Computed values

bond scission in cyclo[C(CH(CH$_3$)$_2$)CH$_2$CH$_2$CH(CH$_3$)CHCH]* that forms cyclo[C(CH(CH$_3$)$_2$)CH$_2$CH$_2$C(CH$_3$)CHCH]* and an adatom of H on Ru(0001) by RPBE//rev-vdW-DF2 -> activation barrier relative to the adsorbed reactant 0.59 eV
loss of one Cl atom from adsorbed MoOCl$_4$ to the Mo(110) surface, leaving MoOCl$_3$* and Cl*, at a chlorine precoverage of 8.0 atoms per nm², 1.12 nm² surface supercell by optB88-vdW//rev-vdW-DF2 (remark: the same calculation in rev-vdW-DF2 missed its lab check on clean surfaces' barriers; the layer rearranges into a higher form than its reference, and a lower one may exist; an adsorbed state may be short-lived; only an estimate, as no saddle converged) -> activation barrier relative to the adsorbed reactant 0.27 eV